Relaxed structures from a DFT study of an N vacancy near the interface of Si3N4 on the polar faces of Al0.25Ga0.75N

They can include metastable forms and reference structures, such as a clean host or a free molecule. Learned potentials proposed many of the starting structures, and made any amorphous part.

A periodic cell (Al40Ga110H42N291Si100, charge +1), relaxed in HSE06:
583
Lattice="11.0371 11.4701 0 -11.9201 11.4701 0 -0.3003 -0.2072 23.7841" pbc="T T T"
H -4.202 10.32 0.012
H 7.272 10.331 0.027
N 0.036 6.625 0.544
N -1.719 12.665 0.458
N 9.756 12.669 0.482
N -0.399 18.1 0.524
N -2.307 4.404 0.683
N -2.742 15.877 0.67
N 0.749 3.517 0.843
N -0.916 9.677 0.825
N -7.175 11.073 0.765
N 4.31 11.08 0.783
N 6.551 13.45 0.804
N -4.932 13.452 0.792
N -8.09 14.182 0.833
N 3.391 14.185 0.831
N 0.311 14.99 0.827
N -5.829 16.496 0.762
N 5.642 16.494 0.758
N 1.678 20.372 0.843
N -1.36 21.152 0.828
N -3.177 7.37 0.918
N -6.239 8.041 0.908
N 5.244 8.043 0.917
N 2.124 8.899 0.851
N -3.615 18.843 0.915
N 3.099 5.805 0.964
N -4.012 10.421 0.997
N 7.47 10.422 1.011
N -10.287 11.887 0.961
N 1.197 11.883 0.959
N 2.656 17.278 0.955
Ga -3.181 13.969 1.23
Ga 8.302 13.966 1.25
Ga -1.343 7.855 1.334
Al -2.231 10.967 1.305
Al 9.25 10.969 1.323
Al -0.037 13.147 1.347
Ga -1.78 19.328 1.328
Al 0.403 1.677 1.365
Ga -0.529 4.866 1.4
Ga -3.65 5.57 1.439
Ga 1.788 7.049 1.378
Al 0.837 10.187 1.423
Ga -5.386 11.747 1.415
Ga 6.101 11.748 1.436
Ga -8.559 12.362 1.435
Ga 2.921 12.364 1.439
Ga -6.235 14.662 1.395
Ga 5.247 14.661 1.399
Ga -0.967 16.343 1.384
Ga -4.085 17.043 1.436
Al 4.318 17.739 1.449
Ga 1.345 18.523 1.369
Al 0.394 21.66 1.424
Ga 2.579 4.092 1.459
Al 4.764 6.267 1.453
Ga -4.497 8.631 1.535
Ga 6.989 8.63 1.546
Ga -7.582 9.329 1.492
Ga 3.901 9.329 1.5
Ga 2.136 15.568 1.45
N -2.258 10.939 3.224
N 9.223 10.941 3.241
N -3.136 13.993 3.238
N 0.353 1.76 3.28
N -2.69 2.518 3.259
N -0.519 4.847 3.312
N -1.382 7.842 3.293
N 0.856 10.078 3.333
N -0.088 13.231 3.264
N -0.961 16.323 3.297
N -1.822 19.315 3.29
N 0.415 21.549 3.331
N 2.571 4.058 3.406
N -3.658 5.547 3.363
N 4.823 6.333 3.374
N 1.73 7.116 3.375
N -4.538 8.615 3.442
N -7.587 9.325 3.417
N 3.895 9.324 3.426
N -5.402 11.681 3.362
N 6.086 11.68 3.381
N -8.432 12.43 3.382
N 3.05 12.429 3.386
N -6.265 14.797 3.354
N 5.218 14.794 3.357
N 2.131 15.529 3.397
N -4.099 17.022 3.361
N 4.38 17.801 3.37
N 1.287 18.586 3.366
N 6.946 8.617 3.455
Al 3.04 5.831 3.92
Ga -0.941 9.65 3.921
Ga -10.237 11.92 3.917
Ga 1.239 11.922 3.907
Ga -1.833 12.72 3.919
Ga 9.653 12.715 3.947
Ga -4.929 13.489 3.919
Ga 6.555 13.488 3.933
Ga 0.356 15 3.949
Ga -2.723 15.762 3.941
Al 2.595 17.304 3.913
Ga -1.377 21.119 3.931
Ga 0.801 3.524 3.97
Ga -2.279 4.29 3.953
Ga -0.037 6.608 3.988
Ga -3.158 7.344 3.968
Al -6.27 8.082 4.008
Al 5.215 8.079 4.015
Al 2.136 8.856 3.997
Ga -4.038 10.438 3.953
Ga 7.452 10.436 3.976
Ga -7.141 11.147 4.03
Ga 4.345 11.146 4.032
Ga -8.021 14.229 3.989
Ga 3.459 14.233 3.982
Al -5.836 16.53 3.973
Al 5.642 16.53 3.972
Ga -0.479 18.083 3.986
Ga -3.592 18.814 3.976
Al 1.693 20.327 3.994
N 2.996 5.849 5.85
N 2.552 17.32 5.843
N -1.386 1.234 5.901
N 0.771 3.553 5.926
N -2.23 4.307 5.906
N -0.035 6.563 5.938
N -3.157 7.363 5.904
N -6.295 8.134 5.888
N 5.19 8.133 5.896
N -9.321 8.857 5.895
N 2.159 8.86 5.905
N -0.957 9.656 5.878
N -4.075 10.46 5.902
N 7.419 10.459 5.931
N -10.232 11.937 5.891
N 1.247 11.94 5.891
N -1.839 12.71 5.867
N -4.943 13.437 5.891
N 6.544 13.434 5.91
N -8.033 14.229 5.932
N 3.451 14.231 5.924
N 0.326 15.03 5.902
N -2.677 15.778 5.892
N -5.821 16.521 5.86
N 5.66 16.518 5.859
N -0.48 18.037 5.936
N -3.591 18.835 5.913
N -1.391 21.126 5.883
N -7.121 11.136 5.979
N 4.371 11.135 5.983
Ga -2.718 2.507 6.515
Ga 2.566 4.06 6.53
Al -0.498 4.809 6.527
Ga -3.612 5.563 6.494
Ga -6.713 6.327 6.51
Ga 4.768 6.325 6.523
Al 1.717 7.093 6.484
Ga -1.379 7.867 6.509
Ga 6.972 8.646 6.509
Ga -4.514 8.652 6.495
Al -7.592 9.372 6.518
Al 3.899 9.372 6.513
Ga -10.652 10.152 6.543
Ga 0.818 10.153 6.525
Ga -2.294 10.934 6.505
Ga 9.209 10.921 6.544
Al -5.387 11.693 6.522
Al 6.105 11.689 6.536
Ga 3.018 12.443 6.538
Ga -0.079 13.228 6.518
Ga -3.173 13.979 6.502
Ga -6.26 14.736 6.534
Ga 5.223 14.737 6.529
Ga 2.12 15.53 6.51
Al -0.948 16.283 6.512
Ga -4.055 17.034 6.497
Al 1.273 18.57 6.485
Ga -1.814 19.348 6.532
Ga 0.383 1.746 6.556
Ga -8.474 12.443 6.563
N -0.488 4.808 8.428
N -3.66 5.557 8.432
N 1.719 7.102 8.379
N -1.394 7.897 8.45
N -4.545 8.634 8.439
N -7.565 9.338 8.408
N 3.926 9.343 8.408
N -2.31 10.941 8.447
N -5.403 11.701 8.423
N -3.18 13.984 8.443
N -0.943 16.275 8.408
N -4.106 17.032 8.433
N 1.276 18.571 8.377
N 0.412 1.716 8.528
N -2.723 2.515 8.463
N 2.606 4.028 8.495
N -6.659 6.321 8.472
N 4.815 6.329 8.487
N 6.938 8.632 8.457
N -10.64 10.197 8.515
N 0.82 10.204 8.532
N 9.208 10.923 8.5
N 6.092 11.694 8.452
N -8.509 12.486 8.524
N 2.995 12.481 8.504
N -0.054 13.204 8.479
N -6.301 14.767 8.492
N 5.188 14.761 8.495
N 2.164 15.484 8.474
N -1.826 19.386 8.475
Ga -2.279 4.327 9.03
Al -5.379 5.043 9.047
Ga -0.043 6.619 9.035
Ga -3.188 7.364 9.008
Al -6.268 8.1 9.021
Al 5.218 8.097 9.047
Ga 2.17 8.854 9.049
Ga -2.735 15.788 9.023
Ga -0.49 18.081 9.022
Ga -3.614 18.83 9.024
Ga -1.389 1.245 9.104
Ga 0.842 3.528 9.139
Ga 3.016 5.829 9.117
Ga -9.331 8.865 9.104
Ga -1.013 9.69 9.089
Ga -4.083 10.425 9.08
Ga 7.428 10.408 9.081
Ga -7.181 11.146 9.063
Ga 4.308 11.136 9.073
Al 1.263 11.99 9.051
Ga -1.854 12.715 9.091
Ga -4.956 13.479 9.091
Ga 6.542 13.482 9.085
Al -8.03 14.24 9.111
Al 3.453 14.24 9.089
Ga 0.386 15.009 9.109
Al -5.825 16.512 9.062
Ga 2.572 17.294 9.082
Al -10.211 11.932 9.162
Ga -1.362 21.164 9.184
N -5.354 5.005 10.946
N -3.151 7.388 10.92
N -6.28 8.091 10.911
N 5.192 8.106 10.933
N -2.734 15.791 10.945
N -0.469 18.116 10.947
N -3.591 18.852 10.934
N -2.274 4.338 10.957
N -0.012 6.684 10.969
N -4.08 10.421 11.029
N 4.274 11.048 11.037
N -7.234 11.059 10.999
N 1.23 12 10.969
N -1.86 12.77 11.025
N 3.458 14.233 10.997
N -8.03 14.256 11.011
N -5.807 16.482 10.956
N 2.518 17.316 11.033
N -1.412 1.305 11.051
N 0.818 3.518 11.141
N 2.944 5.894 11.073
N -9.309 8.81 11.072
N 2.148 8.873 11.06
N -1.027 9.763 11.109
N 7.428 10.418 11.059
N -10.255 11.927 11.077
N -4.897 13.46 11.06
N 6.602 13.462 11.084
N 0.372 14.987 11.107
N -1.367 21.221 11.206
Ga 0.802 10.19 11.264
Ga -0.497 4.896 11.535
Ga -6.705 6.284 11.55
Ga 6.04 11.659 11.537
Ga -0.967 16.343 11.523
Al 0.355 1.72 11.648
Al -2.672 2.603 11.572
Ga -3.621 5.632 11.582
Ga 4.778 6.289 11.597
Ga -1.406 7.915 11.595
Ga -4.511 8.614 11.554
Ga 6.973 8.592 11.577
Al -7.563 9.278 11.595
Ga -5.476 11.65 11.609
Al -0.118 13.214 11.606
Al -3.143 14.05 11.566
Ga -6.26 14.706 11.644
Ga 5.219 14.711 11.611
Ga -4.069 17.083 11.598
Ga -1.832 19.368 11.608
Al 1.663 7.146 11.726
Al 3.904 9.249 11.69
Ga 9.147 11.027 11.722
Ga -8.468 12.446 11.711
Ga 3.012 12.442 11.67
Al 1.218 18.549 11.67
Ga 2.606 4.084 11.8
Ga -2.418 11.071 11.833
Ga 2.154 15.538 11.769
Ga -10.538 10.125 11.86
H 0.227 1.515 13.229
H -0.121 12.963 13.182
H 3.146 12.49 13.259
H -8.335 12.58 13.281
N -2.491 2.976 13.376
N -6.464 6.106 13.447
N -4.515 8.284 13.444
N -5.874 11.488 13.436
N -2.934 14.393 13.362
N -0.649 5.268 13.468
N -3.381 5.788 13.494
N 5.053 6.113 13.481
N -1.508 7.882 13.502
N 6.96 8.294 13.466
H 4.932 10.761 13.542
N 5.64 11.498 13.479
N -1.106 16.646 13.463
N -3.827 17.213 13.513
N 0.944 18.623 13.543
N -1.942 19.263 13.497
N 1.345 7.393 13.595
N -7.431 8.688 13.551
N 3.979 8.681 13.552
N 2.527 15.731 13.648
N 2.953 4.33 13.677
N -2.946 11.474 13.696
N -9.914 9.83 13.809
N 8.599 11.487 13.813
N -6.343 14.612 13.754
N 5.149 14.606 13.751
Si -2.292 4.6 13.931
H 0.016 4.607 13.901
H -7.221 9.626 13.932
H 6.124 14.878 13.926
Si -2.753 15.997 13.939
H -0.433 15.985 13.863
Si -3.1 7.434 14.004
Si -6.001 7.623 14.037
Si 5.414 7.682 14.041
H -5.371 14.873 13.956
Si -3.545 18.863 14.011
Si -0.232 6.922 14.142
Si -0.661 18.296 14.111
Si -7.351 16.145 14.235
Si 4.113 16.137 14.21
H 0.463 2.678 14.298
H 9.356 10.987 14.345
H 0.059 14.071 14.258
Si 1.933 19.816 14.309
Si -4.491 11.175 14.424
Si 2.507 8.361 14.458
Si -6.245 12.825 14.485
Si -3.026 13.083 14.464
Si 8.467 13.218 14.544
Si 7.024 11.194 14.555
Si 5.202 12.905 14.564
H -1.395 10.151 14.938
N 0.565 3.418 15.002
N 0.172 14.758 15.014
Si 2.187 3.925 15.139
Si -10.575 10.612 15.106
N -4.606 12.841 15.142
N 6.868 12.872 15.1
Si 1.762 15.347 15.114
Si 1.208 10.329 15.199
N 1.227 12.059 15.324
N -10.381 12.282 15.385
N -0.604 10.465 15.496
N -1.244 22.136 15.525
N -2.256 4.329 15.594
N -2.676 15.707 15.599
N -5.792 7.647 15.748
N -3.016 7.872 15.715
N -1.733 13.195 15.668
N -8.549 14.232 15.717
N 2.973 14.173 15.682
N -3.447 19.313 15.718
N -1.352 1.852 15.769
N 5.701 7.671 15.758
N -4.891 10.181 15.761
N 6.622 10.185 15.82
N 4.28 11.93 15.798
N -7.242 11.97 15.781
N -0.39 6.817 15.89
N 4.254 16.3 15.94
N -0.827 18.234 15.861
Si -0.84 3.476 16.029
N -8.676 8.035 16.001
Si -0.426 12.198 16.023
Si -1.268 14.831 16.005
N -7.219 16.324 15.97
Si -0.075 0.815 16.146
N 2.859 7.967 16.13
Si 2.64 12.616 16.143
Si -8.878 12.666 16.143
H -2.434 5.105 16.215
H -2.806 16.491 16.223
N 1.506 16.694 16.233
N 1.947 5.267 16.277
Si -4.458 8.604 16.282
Si 7.055 8.573 16.302
Si -7.109 7.931 16.738
N -10.199 10.016 16.738
Si -2.104 19.031 16.747
Si -1.695 7.571 16.767
Si 4.442 7.905 16.814
Si 5.306 10.847 16.829
Si -6.198 10.872 16.754
Si 4.103 14.817 16.842
N 1.359 9.981 16.925
H -5.495 13.544 16.931
Si -7.383 14.828 16.854
Si 0.497 5.766 17.027
H 6.032 13.576 16.986
Si 2.99 16.866 17.046
Si 0.045 17.184 16.989
Si 3.445 5.409 17.082
Si -0.811 21.663 17.142
Si -0.286 10.144 17.237
Si -8.97 9.161 17.435
N -7.237 9.579 17.358
N 4.288 9.559 17.434
N -0.834 15.635 17.442
N -0.405 4.225 17.476
Si 2.583 9.088 17.579
N -6.222 13.845 17.587
N 5.259 13.842 17.593
H -4.662 6.039 17.7
H -5.099 17.508 17.695
N -1.195 8.903 17.802
N -0.579 11.751 17.769
N -9.323 12.833 17.788
N 2.128 12.831 17.755
N -1.618 20.374 17.781
N -0.141 0.307 17.862
N -2.506 17.873 17.937
N 3.61 18.168 17.943
N -2.078 6.422 17.959
N 4.102 6.684 18.011
N -4.398 8.769 17.999
N 7.086 8.765 18.018
N -5.073 11.591 18.024
N 3.051 15.469 18.042
N 3.495 4.012 18.076
N 6.414 11.6 18.058
H -9.868 12.088 18.193
H 1.648 12.064 18.199
H -3.149 13.588 18.43
N 0.17 18.19 18.423
N 0.612 6.757 18.468
H 8.286 13.614 18.605
Si -3.98 17.444 18.649
Si -3.549 5.981 18.663
Si -4.112 10.362 18.721
Si 7.378 10.356 18.753
Si -9.243 14.201 18.803
Si 2.247 14.192 18.785
Si -1.406 3.885 18.915
N -2.257 13.66 18.911
Si -1.852 15.346 18.876
N -1.812 2.205 18.983
Si -6.01 12.747 19.004
Si 5.446 12.752 19.038
N -3.116 4.42 19.211
Si -0.905 6.509 19.244
N -9.37 8.837 19.172
Si -1.543 12.147 19.222
N -3.556 15.88 19.198
Si -1.34 17.962 19.222
Si -1.103 0.677 19.283
N 2.166 8.797 19.279
N -2.492 10.674 19.331
N 8.988 10.663 19.357
Si -1.385 9.288 19.509
Si -1.802 20.754 19.483
Si -4.974 8.125 19.562
Si 6.514 8.113 19.587
Si 4.294 6.257 19.72
Si 3.836 17.747 19.665
N 1.299 3.019 19.831
Si 1.61 7.234 19.845
N -6.937 11.401 19.806
N 4.546 11.377 19.826
N 0.9 14.49 19.83
Si 1.166 18.724 19.768
N -0.539 4.974 19.943
N 3.431 13.724 19.922
N -0.974 16.42 19.912
N -8.104 13.76 19.986
N 4.986 16.366 20.018
N -3.981 6.859 20.104
N -6.58 7.924 20.11
N -6.482 16.359 20.051
N 2.129 17.322 20.115
N -4.409 18.315 20.099
N 2.571 5.836 20.161
N -1.58 7.767 20.188
N 4.915 7.912 20.166
N 6.651 9.742 20.186
N -4.828 9.752 20.165
N -5.515 13.938 20.231
N 5.972 13.947 20.243
N -2.014 19.228 20.159
Si -4.367 4.048 20.306
Si -4.806 15.507 20.297
N -0.018 9.89 20.418
Si -9.755 10.054 20.417
N -9.779 11.781 20.356
N 1.711 11.775 20.357
N -0.462 21.347 20.436
Si 1.129 4.638 20.487
Si 1.735 10.046 20.466
Si 0.699 16.121 20.46
Si -6.692 9.74 20.645
Si -7.015 14.818 20.625
Si 4.461 14.829 20.607
Si 4.798 9.72 20.683
Si -8.146 12.195 20.651
Si 3.343 12.184 20.661
Si 1.133 1.588 20.912
H -0.372 10.725 20.905
Si 0.697 13.06 20.899
N -0.484 0.922 21.008
N -0.924 12.407 20.954
H -0.822 22.155 20.957
Si -2.792 7.365 21.33
Si -3.213 18.828 21.316
H -0.283 19.677 21.334
N 0.693 7.353 21.431
H 0.143 8.208 21.37
N 0.261 18.817 21.383
N -8.333 9.882 21.51
N 3.151 9.887 21.559
Si -4.216 10.087 21.766
Si 7.28 10.077 21.782
N -4.137 4.322 22.041
N -3.54 11.74 22.003
N 7.943 11.731 22.029
N -4.566 15.781 22.034
N 0.767 4.817 22.196
N -1.939 6.019 22.221
N -3.277 8.739 22.177
N 8.215 8.724 22.176
N -5.945 10.145 22.248
N 0.34 16.287 22.172
N -2.363 17.483 22.201
N 5.547 10.146 22.274
H -4.347 12.298 22.301
N -7.854 12.403 22.329
N 3.636 12.413 22.333
N -7.406 15.102 22.276
N 4.051 15.11 22.253
Si -1.662 1.245 22.385
N 1.667 2.289 22.399
N -1.374 3.024 22.387
H -6.029 6.133 22.384
H 5.471 6.132 22.393
H 7.137 12.273 22.356
Si -2.106 12.717 22.358
N 1.226 13.75 22.392
N -1.807 14.493 22.369
Si -0.175 6.224 22.512
Si -0.599 17.699 22.485
Si -2.525 4.394 22.696
Si -2.957 15.866 22.682
Si -7.426 10.822 22.801
Si 4.067 10.832 22.823
Si -6.152 16.212 22.792
Si 5.311 16.216 22.788
Si 0.365 3.336 22.905
Si -8.498 13.874 22.898
Si 2.978 13.877 22.898
Si -0.072 14.81 22.888
H 1.895 8.68 23.615
H -1.26 9.45 23.587
H 1.445 20.156 23.608
H -1.709 20.929 23.59
H -3.529 7.325 23.693
H -6.514 7.885 23.673
H 4.973 7.888 23.682
H -3.969 18.805 23.69
